First-principles data

We ran a mean-field microkinetic model on r2SCAN+rVV10//rev-vdW-DF2 (worse than guessing on published processes) on thermal ALD of rhodium on Rh(111) with [RhCl(CO)2]2 as the precursor, followed by CH3CH2I and then H2 (doses: 10 Pa for 2 s then 100 Pa for 10 s then 100 Pa for 10 s, with 5 s purges) (remark: this model missed its lab check; the model has no sink for the precursor's carbon, so any that stays limits growth; the slab's lower magnetic state isn't used; self-limited growth) and found that its net Rh growth per cycle (200 °C) is 3.8 atoms/nm² and its net Rh growth per cycle (300 °C) is 5.0 atoms/nm².